With MACE-MPA-0 (machine-learned potential), we obtain for anatase-type ZrO2 (space group I41/amd) an energy relative to the P3121 structure of -304.5 meV/atom.